First-principles data

At the DFT-r2SCAN level, MoNW (No. 129) shows a DOS near E_F (about ±0.2 eV) of 0.391 states/eV per atom, an intraband plasma frequency ω_p (isotropic average) of 6.668 eV, an intraband plasma frequency ω_p (E ∥ ab) of 7.831 eV, an ω_p ∥ c of 3.276 eV, an orientation-averaged ρλ product of 8.282 10⁻¹⁶ Ω m² and a (ρλ)_ab of 6.094 10⁻¹⁶ Ω m². According to PBEsol+SOC, Fe₂Ga₂S₅ (No. 164) (+2.4% strain applied along the [112̄0] axis) (remark: not the ground state) has a DOS near E_F (about ±0.2 eV) of 0.799 states/eV per atom, a maximum local spin moment of 3.262 μ_B and a largest single-atom μ_orb (magnitude) of 0.107 μ_B. According to BEEF-vdW, La₂Ru₂Zn (No. 71) has a DOS near E_F (about ±0.2 eV) of 0.605 states/eV per atom. According to DFT (LDA), AgNiPtTa (No. 119) has a DOS near E_F (about ±0.2 eV) of 0.815 states/eV per atom and a mean Fermi velocity ⟨v_F⟩ of 2.510 10⁵ m/s.